Calculated properties

crystal; system; functional; remark; thermodynamic energy threshold E_thr at 0 K [eV]
the gas-phase ion-pair formation e⁻ + ScS → Sc⁺ + S⁻ + e⁻; -; B2GP-PLYP-D3(BJ)//ωB97X-D3(BJ); not checked against measurements; 9.31
gas-phase dissociative electron attachment e⁻ + n-C5H12 → nBu + CH3⁻; parent molecule: pentane; B2GP-PLYP-D3(BJ)//ωB97X-D3(BJ); not checked against measurements; 3.72
the gas-phase dissociative ionization e⁻ + FeOCl → FeO + Cl⁺ + 2 e⁻; -; r2SCAN-D4//ωB97X-D3(BJ); "not checked against measurements; a ground state's spin is unsure"; 17.06
gas-phase dissociative electron attachment e⁻ + iPrNH2 → iPr + NH2⁻; parent molecule: isopropylamine; CCSD(T)//ωB97X-D3(BJ); not checked against measurements; 2.88
electron-induced dipolar dissociation of gaseous Mo(NH2)2 into Mo(NH2)⁺ and NH2⁻; -; ωB97M-V//ωB97X-D3(BJ); not checked against measurements; 9.67
dissociative ionization of gaseous RhCl(CO)3 into Rh(CO)3 + Cl⁺ + 2 e⁻ by electron impact; -; r2SCAN-D4//ωB97X-D3(BJ); not checked against measurements; 16.67
the gas-phase dissociative ionization e⁻ + InMeI → InMe⁺ + I + 2 e⁻; -; ωB97M-V//ωB97X-D3(BJ); not checked against measurements; 8.99
dissociative ionization of gaseous SiHClBr2 into SiHBr2 + Cl⁺ + 2 e⁻ by electron impact; -; B2GP-PLYP-D3(BJ)//ωB97X-D3(BJ); not checked against measurements; 17.43
the gas-phase dissociative ionization e⁻ + GeH2(vinyl) → GeH(vinyl)⁺ (rearranged) + H + 2 e⁻; -; PBE0-D3(BJ)//ωB97X-D3(BJ); not checked against measurements; 9.51
gas-phase dissociative ionization e⁻ + iPrCpH → C7H9⁺ (SMILES C[CH]C1=CC=CC1) + CH3 + 2 e⁻; parent molecule: 1-isopropylcyclopentadiene; B2GP-PLYP-D3(BJ)//ωB97X-D3(BJ); this method's mean absolute error is over its lab check's limit; 9.25
gas-phase dissociative ionization e⁻ + SiEtCl2 → SiEtCl + Cl⁺ + 2 e⁻; -; CCSD(T)//ωB97X-D3(BJ); not checked against measurements; 16.22
gas-phase dissociative electron attachment e⁻ + Ta(NEt2)2 → Ta(NEt2)⁻ + NEt2; -; PBE0-D3(BJ)//ωB97X-D3(BJ); not checked against measurements; 3.63
dissociative ionization of gaseous OsO2 into OsO + O⁺ + 2 e⁻ by electron impact; -; CCSD(T)//ωB97X-D3(BJ); "not checked against measurements; some of this molecule's thresholds have a large triples correction; a ground state's spin is unsure; lacks the spin-orbit correction"; 19.99
gas-phase ion-pair formation e⁻ + Zn(OH)(Me-amd) → Zn(Me-amd)⁺ + OH⁻ + e⁻; Me-amd: N,N'-dimethylacetamidinato; ωB97M-V//ωB97X-D3(BJ); not checked against measurements; 9.09
gas-phase dissociative electron attachment e⁻ + YHEt2 → YHEt⁻ + C2H5; -; CCSD(T)//ωB97X-D3(BJ); not checked against measurements; 1.77
reaction AsH(NH2)(g) + e⁻ → As(NH2)⁻(g) + H(g); -; PBE0-D3(BJ)//ωB97X-D3(BJ); not checked against measurements; 2.17
gas-phase dissociative ionization e⁻ + Nb(NtBu)(OH)2 → Nb(OH)2 + NtBu⁺ (rearranged) + 2 e⁻; -; PBE0-D3(BJ)//ωB97X-D3(BJ); not checked against measurements; 10.92
negative-ion formation pathway Nb(NH2) + e⁻ → NH2⁻ + Nb in the gas phase; -; B2GP-PLYP-D3(BJ)//ωB97X-D3(BJ); not checked against measurements; 3.27
electron-impact ion-pair formation from gas-phase MoHF giving MoF⁺ and H⁻; -; r2SCAN-D4//ωB97X-D3(BJ); not checked against measurements; 10.11
gas-phase dissociative ionization e⁻ + HfCp2(OMe) → HfCp(OMe)⁺ + Cp + 2 e⁻; -; r2SCAN-D4//ωB97X-D3(BJ); not checked against measurements; 10.14
gas-phase dissociative attachment (e + MoCl(NH2) → NH2⁻ + MoCl); -; r2SCAN-D4//ωB97X-D3(BJ); not checked against measurements; 2.76
gas-phase dissociative electron attachment e⁻ + GeH2Me2 → GeH2Me + CH3⁻; -; ωB97M-V//ωB97X-D3(BJ); not checked against measurements; 3.30
dissociative ionization of gaseous AgCl(CO) by electron impact to give AgCl + CO⁺ + 2 e⁻; -; CCSD(T)//ωB97X-D3(BJ); not checked against measurements; 15.12
Si⁺ + Br⁻ ion-pair channel in gas-phase electron–SiBr collisions; -; r2SCAN-D4//ωB97X-D3(BJ); not checked against measurements; 8.81
the gas-phase dissociative ionization e⁻ + Mo(CO)(CNMe) → Mo(CNMe)⁺ + CO + 2 e⁻; CNMe: methyl isocyanide; r2SCAN-D4//ωB97X-D3(BJ); "not checked against measurements; a ground state's spin is unsure"; 7.36
gas-phase ion-pair formation e⁻ + Se(OH)(OMe) → Se(OH)⁻ + OCH3⁺ (rearranged) + e⁻; -; ωB97M-V//ωB97X-D3(BJ); not checked against measurements; 7.82
the gas-phase dissociative electron attachment e⁻ + GeClI2 → GeClI⁻ + I; -; PBE0-D3(BJ)//ωB97X-D3(BJ); not checked against measurements; -0.62
gas-phase dissociative ionization e⁻ + SiMe3(NHSiMe3) → SiMe2(NHSiMe3) + CH3⁺ + 2 e⁻; -; r2SCAN-D4//ωB97X-D3(BJ); not checked against measurements; 13.75
MoO2H⁺ (rearranged) + Cl + 2e⁻ channel in the electron ionization of gas-phase MoO2HCl; -; r2SCAN-D4//ωB97X-D3(BJ); not checked against measurements; 12.91
reaction CFClI(g) + e⁻ → CFCl⁻(g) + I(g); -; ωB97M-V//ωB97X-D3(BJ); not checked against measurements; 0.11
the gas-phase dissociative electron attachment e⁻ + CoO(OH)2 → Co(OH)2⁻ + O; -; CCSD(T)//ωB97X-D3(BJ); "not checked against measurements; some of this molecule's thresholds have a large triples correction; spin-contaminated"; 1.29
gas-phase ion-pair formation e⁻ + Si(NEt2)(OMe)3 → Si(OMe)3⁻ + NEt2⁺ (rearranged) + e⁻; -; PBE0-D3(BJ)//ωB97X-D3(BJ); not checked against measurements; 7.99